Within derived from G₀W₀@HSE06, Bi7Ta3O18 (space group P1) is found to have an E_g(G0W0) − E_g(HSE06) of 0.55 eV.